DFT results

α-cristobalite SiO2(101) with 4.9 single silanols per nm², band of the antisymmetric N-C stretch of CH3 bonded to N (mixed with the rock of CH3 bonded to N; skeletal bend at HfH bonded to five C, N and O; one mode per cell) at the reacting site after the step O-Hf(C5H5)(NMe2)2* → O-HfH(C5H5)(NMe2)* + MeN=CH2 (earlier: HfCp(NMe2)3 binds at O-H and loses NMe2 as HNMe2), 1.6 nm² cell; rev-vdW-DF2 (remark: not checked against measurements; the product may have lower forms); surface-normal component of the infrared intensity per cell: 22 km/mol
otherwise H-covered Si(110), band of the Si-C stretch of CH3 bonded to Si (mixed with the wag of SiH2 bonded to C and Si; one mode per cell) at the reacting site before the step SiH2CH3* → SiH* + CH4(g) (at two bonded surface atoms (Si-SiH2CH3 and Si-H)), 1.3 nm² cell; rev-vdW-DF2 (remark: not checked against measurements); surface-normal component of the infrared intensity per cell: 22 km/mol
β-Si3N4(0001) (NH2: 6.0 nm⁻², NH: 6.0 nm⁻²), band of the bend of NH bonded to two Si (2 modes per cell) at the reacting site before the step N-H* + SiH2I2 → N-SiH2I* + HI, 1.5 nm² cell; rev-vdW-DF2 (remark: not checked against measurements); surface-normal component of the infrared intensity per cell: 18 km/mol
OH/H2O-terminated GaN(0001) (3:1 ratio, all surface Ga atoms capped), band of the scissor of OH2 bonded to Ga (the lower in wavenumber of 2 such; 2 modes per cell), 1.0 nm² cell; r²SCAN+rVV10 (remark: not checked against measurements; the slab has an unscreened polarization field); surface-normal component of the infrared intensity per cell: 18 km/mol
hydroxylated α-Al2O3(0001), with 15.3 bridging OH per nm², band of the O-H stretch of OH bonded to two Al (the lower in wavenumber of 2 such; one mode per cell) at the reacting site before the step O-H* + SiCl4 → O-SiCl3* + HCl, 1.4 nm² cell; PBEsol (remark: not checked against measurements; rough, from few k-points); in-plane infrared intensity I_x + I_y per cell: 27 km/mol
hydroxylated (-111) face of monoclinic-phase ZrO2 with bridge-bonded OH at an areal density of 4.5 nm⁻², band of the O-H stretch of OH bonded to two Zr (the higher in wavenumber of 2 such; one mode per cell) at the reacting site after the step O-H* + HfCl4 → O-HfCl3* + HCl, 1.3 nm² cell; r²SCAN+rVV10 (remark: not checked against measurements; the product may have lower forms); surface-normal component of the infrared intensity per cell: 13 km/mol
aminated monoclinic HfO2(001), with 3.8 bridging NH2 and 3.8 bridging OH per nm², band of the antisymmetric Hf-O stretch of OH bonded to two Hf (mixed with the skeletal bend at Hf bonded to N and six O; 4 modes per cell), 1.1 nm² cell; PBEsol (remark: not checked against measurements; less sure, as it couples to atoms that were held; rough, from few k-points); in-plane infrared intensity I_x + I_y per cell: 1600 km/mol